First-principles data

DFT-r2SCAN run on cubic Si (No. 227), beryllium interstitial at the extrinsic Frank partial, Burgers vector 1/3⟨111⟩, line along ⟨110⟩, fault plane (111), core structure: 5/7 ring, with every atom fourfold, one defect per 15.4 Å of line finished: shortest interatomic distance from Be in the bulk crystal (charge state +1) = 2.29 Å, Lowdin charge of Be, bulk defect in charge state +1 = 1.52 e, Hirshfeld magnetic moment of Be in the bulk in charge state +1 = 0.21 Bohr magnetons